First-principles data

Crystal, Space group, Theory, Transverse acoustic velocity v_T in polycrystalline form [km/s], Debye temperature from elastic constants [K]
In4P3N, P-43m, PET-OMAD-S (machine-learned potential), 2.622, 308.3
Cd6S4TeSe, C222, MACE-MPA-0 (machine-learned potential), 1.688, 185.3
ZrSnGe4Si2O16, Cm, MACE-MPA-0+D3(BJ) (machine-learned potential), 4.714, 727.3
CdMg3SeTe2S, Pmm2, DFT-LDA, 1.859, 204.3
NiCu2Au, P2/m, PET-OMat-S (machine-learned potential), 2.008, 284.8
Cd3Mn2ZnO6, Cm, PET-OMat-S (machine-learned potential), 2.085, 283.0
Cd12S10TeSe, P1, PET-MAD-S 1.6 (machine-learned potential), 1.769, 199.7
AlIn2GaN4, P-42m, r2SCAN+D3(BJ), 3.640, 514.8